Simulation summary

| Compound | Symmetry | System | Functional | Remark | Result |
|---|---|---|---|---|---|
| TiTa2V3N6 | P3m1 | - | DFT (LDA) | - | density of states within about 0.4 eV of the Fermi level 0.362 states/eV per atom |
| BaZn2AgSi | I4mm | - | PET-OMAD-S (machine-learned potential) | - | lowest optical phonon at the zone centre (negative if imaginary) 79.63 cm⁻¹ |
| VMoGe4 | C2/m | - | DFT-r2SCAN | - | formation energy -0.09 eV per atom |
| Ga3BP4 | Amm2 | - | DFT (LDA) | doubtful: it includes the strain energy of another functional's geometry | formation energy -0.23 eV per atom |
| BiGaF6 | R-3 | - | PET-MAD-S 1.6 (machine-learned potential) | - | lowest optical phonon at the zone centre (negative if imaginary) 98.80 cm⁻¹ |
| ordered Sc0.8Ga0.2N | I4/m | - | DFT-PBEsol | - | elastic constant C13 121.5 GPa; elastic constant C33 388.7 GPa; elastic constant C44 161.2 GPa; Poisson's ratio (Hill average) 0.225; longitudinal speed of sound in a polycrystal 9.060 km/s; transverse speed of sound in a polycrystal 5.395 km/s |
| In5GaSe3S3 | P3m1 | biaxially strained by +2.25% in the (0001) plane | PET-OMAD-S+D3(BJ) (machine-learned potential) | - | volume 25.9 Å³ per atom |
| Cu2PtNiAl2 | P4mm | - | DFT-PBEsol | - | formation energy -0.31 eV per atom |
| NaIn2SbTe2 | I-4m2 | - | DFT-HSE06 | - | electron effective mass 0.11 electron masses |
| Al2WO6 | P-31m | - | PET-MAD-S 1.6 (machine-learned potential) | - | volume 9.3 Å³ per atom |
| Mg2CdZnSe4 | Cm | - | DFT-PBEsol | - | transverse speed of sound in a polycrystal 1.946 km/s; elastic Debye temperature 221.0 K |
| TaV3N4 | Cmm2 | - | DFT-PBEsol | - | elastic Debye temperature 850.3 K |